Computed values

crystal, symmetry, system, theory, remark, result
SrAs3 (strontium triarsenide), C2/m, -, GGA-PBEsol, -, power reflection coefficient at 589 nm 46.16 %; n(589 nm) 4.438; 589 nm extinction coefficient 1.844; n(193 nm) 1.343; 193 nm extinction coefficient 2.236
Sn4Ir, P4/nbm, -, LAK, -, power reflection coefficient at 589 nm 60.86 %; n(589 nm) 3.402; 589 nm extinction coefficient 3.923; n(193 nm) 0.842; 193 nm extinction coefficient 2.399
Sn2GeSi3C2, Pm, -, r²SCAN, -, power reflection coefficient at 589 nm 40.60 %; n(589 nm) 4.198; 589 nm extinction coefficient 1.119; n(193 nm) 1.232; 193 nm extinction coefficient 2.676
MgRbBO3, P2_13, "neutral point defect V_O, 24-atom supercell", EV93, -, power reflection coefficient at 589 nm 6.724 %; n(589 nm) 1.700; 589 nm extinction coefficient 0.000; n(193 nm) 1.801; 193 nm extinction coefficient 0.221
BiPtAs, P2_13, -, GGA-PBEsol, doubtful, power reflection coefficient at 589 nm 59.86 %; n(589 nm) 4.210; 589 nm extinction coefficient 3.849
2H-germanium, -, "point defect Be_Ge, 2.78% Be doping", mBJ, -, power reflection coefficient at 589 nm 36.05 %; n(589 nm) 3.897; 589 nm extinction coefficient 0.627; n(193 nm) 0.910; 193 nm extinction coefficient 2.665
HfCo6Si4, P-6m2, -, r²SCAN, -, power reflection coefficient at 589 nm 52.83 %; n(589 nm) 3.040; 589 nm extinction coefficient 3.075; n(193 nm) 2.076; 193 nm extinction coefficient 2.109
Sc6Zn6SnSi2, C2/m, -, GGA-PBEsol, -, power reflection coefficient at 589 nm 50.50 %; n(589 nm) 3.106; 589 nm extinction coefficient 2.871; n(193 nm) 1.220; 193 nm extinction coefficient 2.377